Relaxed structures from a DFT study of the gas-phase protolysis HfH(CH3O)3 + H2 → HfH2(CH3O)2 + CH3OH

They can include metastable forms and fragments. Learned potentials proposed many of the starting structures.

The products' complex (3 C, 12 H, 1 Hf and 3 O atoms, singlet), relaxed in ωB97X-D3(BJ):
19
pbc="F F F"
Hf 0.055 0.138 0.733
C 0.601 -0.851 -2.271
H 0.122 -0.307 -3.104
H 1.664 -0.55 -2.229
H 0.557 -1.931 -2.496
O -0.056 -0.574 -1.064
C -3.159 -0.048 -0.059
H -3.026 1.025 -0.246
H -4.179 -0.236 0.311
H -2.973 -0.608 -0.989
O -2.196 -0.401 0.944
C 3.191 1.026 1.286
H 3.249 2.105 1.51
H 3.846 0.816 0.422
H 3.577 0.468 2.157
O 1.875 0.653 1.008
H -0.779 1.833 0.823
H -2.283 -1.324 1.213
H -0.086 -1.231 2.048
